Calculated properties

Within rev-vdW-DF2//r2SCAN+rVV10, the reaction O-H* + Hf(NMe2)4 → O-Hf(NMe2)3* + HNMe2 (Hf(NMe2)4 = tetrakis(dimethylamido)hafnium) at a full inhibitor layer of 1,2,4-triazole (bound by triazole + OH* → C2H2N3* + H2O; 4.2 per nm²) on amorphous HfO2 surface bearing 6.7 OH groups per nm² (1.19 nm² surface unit cell) (remark: not checked against measurements; a surface atom is drawn up, over an unknown barrier; one patch of a glass that a learned potential made) is found to have an E(adsorbed products) − E(separated reactants) of -0.17 eV and a reaction energy between isolated reactants and isolated products of 0.02 eV.